Calculations on Cu2O in Pn-3m with r2SCAN meta-GGA yield a density of 6.21 g/cm³, an energy above competing phases of 27 meV/atom and a cohesive energy of 4.03 eV/atom. When Cu2O (Pn-3m) is measured, the density is 6.14 g/cm³ (298 K) and the cohesive energy is 3.7721 eV per atom (0 K).

With r²SCAN+rVV10, we obtain for the Ba2Ga3Ge (310) surface in Pmm2, No. 25 a surface energy of 0.90 J/m².

With r2SCAN meta-GGA, we obtain for the (102) surface of Ca2BiF2 in I4/mmm a work function of 3.34 eV.

Calculations on Ca3Pd7B2 in R-3m, No. 166 with r2SCAN meta-GGA yield a volume of 16.6 Å³ per atom.